Computed values

1. MgGeO3 in C2/m, #12: MACE-MPA-0 (machine-learned potential) heat of formation -2.30 eV per atom; vs observed: MgGeO3 (phase not stated): formation enthalpy = -1208.3 kJ/mol (298 K)
2. ZrTaN2 in P-6, #174: PBE (remark: doubtful: it includes the strain energy of another functional's geometry) heat of formation -1.36 eV per atom
3. CrMnP2 in P-3m1: PBE heat of formation -0.51 eV per atom
4. HfW2CN2 in I4/mmm, #139: MACE-MPA-0 (machine-learned potential) heat of formation -0.47 eV per atom
5. Sn2SeCTe5 in P3m1: SevenNet-0 (machine-learned potential) (remark: doubtful: it includes the strain energy of another functional's geometry) heat of formation 0.42 eV per atom
6. Cd2Cr9Tb in P4/mbm, #127: PBE heat of formation 0.44 eV per atom
7. Ti3SrBa2O9 in Cm, #8: PBEsol (remark: doubtful: it includes the strain energy of another functional's geometry) heat of formation -3.20 eV per atom
8. MoW3Se4Te4 in Cm, #8: PBE+D3(BJ) heat of formation -0.34 eV per atom
9. AgZr2 in I4/mmm, #139: LDA (remark: doubtful: it includes the strain energy of another functional's geometry) heat of formation -0.13 eV per atom
10. CuO2 in Cmcm: MACE-MPA-0 (machine-learned potential) (remark: doubtful: it includes the strain energy of another functional's geometry) heat of formation -0.20 eV per atom
11. LuOBiS2 in P4/nmm, #129: PBE (remark: doubtful: it includes the strain energy of another functional's geometry) heat of formation -1.63 eV per atom
12. Ga3In5S8 in P3m1, #156: LDA (remark: doubtful: it includes the strain energy of another functional's geometry) heat of formation -0.62 eV per atom